Computed values

With TASK on r2SCAN geometries, we obtain for O_N-doped cubic BN (F-43m) at 1.56% N-site occupancy (1.3×10^21 cm^-3) (neutral dopants in a periodic supercell, undoped r2SCAN lattice parameters, without SOC) (remark: not checked against measurements) a ΔE_VBM (doped minus undoped, host cores aligned) of -0.056 eV, a Bloch character retained by the valence band edge of 98 %, an O share of the VB edge of 0.6 %, a conduction-band shift ΔEc relative to the undoped crystal, aligned at the host cores of -0.108 eV, a Bloch character retained by the conduction band edge of 98 % and a percentage contribution of oxygen to the conduction band minimum (CBM) of 1.8 %.

Calculations on the recoil ejection of F from the surface of Si(111), with one H on each top Si atom, then modified (added HF: 5.2 per nm²) (kick along the outward normal to the F atom, which has 1 F-Si bond to the surface and is outermost, 1.15 nm² cell at 0 K, one trajectory after a recoil of 8.741 eV) with r2SCAN molecular dynamics yield a restoring force on F at 5.89 fs of 4.18 eV/Å, a restoring force on F at 12.63 fs of 3.81 eV/Å, a restoring force on F at 20.68 fs of 2.95 eV/Å, a restoring force on F at 29.68 fs of 1.85 eV/Å, a restoring force on F at 41.68 fs of 1.10 eV/Å and a restoring force on F at 55.18 fs of 0.63 eV/Å.

Calculations on the entrance-channel complex of the gas-phase AlCl3 + CH3SH → Al(CH3S)Cl2 + HCl protolysis (S = 0) with ωB97X-D3(BJ) yield a d(H–Cl) for the bond formed by the reaction of 3.33 Å and a H–Cl Mayer BO (bond made in the reaction) of 0.00.

With DFT (r2SCAN), we obtain for an In atom (neighbours O at 2.01, 2.10, 2.15, 2.22 and 2.51 Å; nearest metal In at 3.15 Å; 2.44 Å from the defect) at an O vacancy (charge +2; the missing O was bonded to 3 In; nearest metals In at 2.1 Å, In at 2.2 Å, In at 2.4 Å, In at 2.8 Å and In at 3.3 Å) in amorphous In2O3 (a-In2O3) (remark: such values missed their lab check, which had only other elements; a learned potential made the glass) a ¹¹⁵In quadrupolar coupling constant C_Q of -342 MHz and an asymmetry parameter η of the electric field gradient tensor of 0.68.

With HSE06-D3//r2SCAN+rVV10, we obtain for Ta(NMe2)5 adsorbed on aminated monoclinic HfO2(001), with 3.8 bridging NH2 and 3.8 bridging OH per nm² (coverage 0.95 × 10¹⁴ cm⁻², molecular state) (remark: not checked against measurements; the surface is metastable, as it has a lower form) an adsorption energy, defined as E(adsorbate/surface) − E(surface) − E(free adsorbate) of -1.34 eV.

With r2SCAN+rVV10, we obtain for the etch step Cl2(g) → Cl (on 2 Au) + Cl (on 3 Au) (Cl2 breaking its Cl-Cl bond) on clean Au(111) (cell area 1.16 nm²) (remark: a structure isn't fully relaxed) a q_Bader(Au, reacting atom) at the TS of 0.05 e.

Calculations on a native Al interstitial (Al_i) in aluminum nitride (μ_tot(q = +1) = 0 μB, μ_tot(q = 0) = 1 μB) with DD-r2SCAN (remark: such barriers missed their lab check, and real ones can be far lower) yield a classical electron trapping barrier from configuration-coordinate potential energy curves, defect charge +1 before capture of 0.00 eV and a Marcus activation energy for electron capture by the defect in charge state +1 of 0.00 eV.

With B3LYP-D4/C-PCM with no outer waters, we obtain for [Hg(C3H2O4)(OH)(H2O)]− in water (T-shaped, singlet, ligand bound by 1 carboxyl O; ligand, in any protonation state: malonate) a Hg–O coordination distance for the bound carboxyl group of 2.059 Å, a Hg–OH bond length of 2.005 Å and a Hg–OH₂ distance of 2.744 Å.

With ωB97M-V//r2SCAN+rVV10, we obtain for SiH2I2 adsorbed on Ge(100)-(2×1), with one OH and one H on each dimer, and every OH on the same side of the row (coverage 0.78 per nm², reacted: split into SiO2H3I (with H2O2 from the surface, unbound), H (on Ge) and I (on Ge), 1 Si-H and 1 I-Si bonds opened) (remark: not checked against measurements; other products may be lower) an adsorption energy of the reacted state relative to the gas-phase molecule (negative if exothermic) of -2.92 eV.

Calculations on the removal of one surface atom as Rh(g) on initially clean Rh(111) after adsorption of 5.4 I atoms per nm² (cell area 0.75 nm²) with r2SCAN+rVV10 (remark: not checked against measurements; an upper bound; r2SCAN+rVV10's magnetism here may be an artefact) yield an energy cost of removal at the easiest site found, with any ligands abstracted from the surface of 6.87 eV.

Calculations on the reaction COH* → OH* + C* on Si-terminated HfSi(210) (axes b < c < a) with rev-vdW-DF2 (remark: not checked against measurements; the surface itself rearranges) yield a reaction energy for separately adsorbed reactants and products of -1.02 eV.

With DFT (r2SCAN), we obtain for B on Ga's site next to interstitial N in wurtzite GaN in P63mc (charge +3, Cs symmetry, local vibrational mode: the 9th highest of 13, mostly of atoms other than the defect's N and B, in a phonon gap) (remark: its lab check passed, but had no case like this) an isotopic shift in harmonic frequency on replacing the defect's ¹⁴N with ¹⁵N of -0.9 cm-1.

Calculations on N on Sb's site in AlSb in F-43m (charge -1, 1 unpaired electron, no free-carrier scattering, 1e20 defects/cm³, 300 K, relaxation-time approximation) with PBEsol (partly with r2SCAN force constants) + T-matrix and Boltzmann transport (remark: the same calculation in r2SCAN missed its lab check on dopants that give free carriers; the defect's scattering is probably a little low; leaves out scattering by the defect's spin or reorientation) yield a 50% accumulation frequency of the lattice thermal conductivity of 0.94 THz and a mean free path below which phonons carry 50% of the heat of 600 nm.

Calculations on the gas-phase oxidative addition Pt(CH3)2(cod) + SiH2Cl2 → Pt(SiH2Cl)(CH3)2(cod)Cl (cod: 1,5-cyclooctadiene) with ωB97X-D3(BJ) yield a q_Hirshfeld(Pt) in the product of 0.40 e.

With rev-vdW-DF2, we obtain for a bilayer of WSiGeN4 (N-Ge-N-W-N-Si-N from the bottom) on WSiGeN4 (N-Si-N-W-N-Ge-N from the bottom) in AbBcBbA BaAcAaB stacking (sites labeled bottom to top, uppercase for anions and lowercase for cations) (remark: not checked against measurements) a valence band edge Ev relative to the vacuum above the top surface of -5.082 eV and a vacuum-aligned CBM (top-side vacuum reference) of -3.546 eV.

Calculations on InP (F-43m) with Ga replacing 1.56% of the In atoms (3.1×10²⁰ cm⁻³) (periodic doping, neutral charge state, lattice vectors held at pristine r2SCAN+rVV10 values, SOC off) with TASK on r2SCAN geometries (remark: not checked against measurements) yield a ΔE_VBM (doped minus undoped, host cores aligned) of -0.004 eV, a Bloch character retained by the valence band edge of 100 %, a Ga share of the VB edge of 0.2 %, a conduction-band shift ΔEc relative to the undoped crystal, aligned at the host cores of -0.020 eV, a Bloch character retained by the conduction band edge of 99 % and a percentage contribution of gallium to the conduction band minimum (CBM) of 1.5 %.

Calculations on gaseous Fe(CO)3(NCMe) (name: (acetonitrile)tricarbonyliron) with B2GP-PLYP-D3(BJ)//ωB97X-D3(BJ) (remark: not checked against measurements; spin-contaminated; the ion may have a lower form; this method's vertical and adiabatic electronic energies are in an impossible order, so at least one is poor) yield an adiabatic electron affinity (AEA) for forming the rearranged anion of 1.45 eV.

Calculations on CH2CCH adsorbed on Hf/N-terminated HfN(100) with RPBE//rev-vdW-DF2 (remark: the same calculation in rev-vdW-DF2 missed its lab check) yield a formation energy referenced to gas-phase CH4 and H2 of 4.04 eV.

Calculations on cubic BN (F-43m) with O on 6.25% of the N sites (5.3×10²¹ cm⁻³) (periodic array of neutral dopants, at the undoped r2SCAN lattice, no spin-orbit coupling) with DFT (r2SCAN) (remark: not checked against measurements) yield a Fermi energy measured from the bottom of the conduction band in the dopant-free host with as many added electrons and a uniform neutralizing background of 1.132 eV.

With r2SCAN+rVV10, we obtain for polar orthorhombic (Pca21) HfO2 with Y on 12.5% of the cation sites and compensating vacancies on 3.12% of the O sites, with the dopants filling adjacent cation planes in turn, normal to the polar phase's b axis (lowest unconstrained ferroelectric switching pathway identified for 32 f.u., Hf28Y4O62 supercell, zero external stress) a transition-state volume per cation of 33.92 Å^3 and a theoretical band gap (at the transition state) of 4.44 eV.

Calculations on the reactant complex of the gas-phase abstraction Ta(CH3O)5 + NH2 → Ta(CH3O)4(HCHO) + NH3 (doublet) with r2SCAN-D4//ωB97X-D3(BJ) (remark: not checked against measurements) yield a relative enthalpy ΔH at 298 K (isolated reactants taken as zero) of -68.1 kJ/mol.

With HSE06-D3(BJ)//r2SCAN+rVV10, we obtain for the reaction SiH2Cl* → SiH2* + Cl* (decomposition of an adsorbed fragment; the group's Cl moves to a surface Ge atom that is three or more bonds from its site, and its Si atom bonds to a surface Ge atom that is two bonds from its site) at the two atoms of one dimer (Ge-SiH2Cl and Sn-Cl) on otherwise clean Ge(001)-(2×1) surface (surface supercell of 2.56 nm²) (remark: not checked against measurements; the reference surface relaxed to a lower form) a ΔE_rxn, product at the best site found of 0.15 eV.

Calculations on polar orthorhombic (Pca21) Hf0.5Zr0.5O2 with Al on 6.25% of the cation sites and W on 3.12% of the cation sites (stress-free, one quasi-random Zr15Hf14Al2WO64 cell, uniform polarization reversal with the polar and spacer layers swapping roles) with DFT (r2SCAN) (remark: not checked against measurements) yield an energy difference between the reversed and initial states at fixed dopant positions of 6.5 meV per formula unit and a half the switched polarization along c of 38.5 μC cm⁻².

Calculations on Zr solute at the Σ3 (112)[1-10] STGB in fcc Al (Γ = 1/0.78 atoms/nm²) with DFT (r2SCAN) (remark: only its sign was checked against measurements; may depend on the cell's size) yield a free-surface minus interface segregation energy per solute atom (Rice-Wang, negative = embrittling), with the solute at its as-cleaved surface site of 0.89 eV and a change in work of separation per unit area (solute left in its as-cleaved position) of 0.18 J/m^2.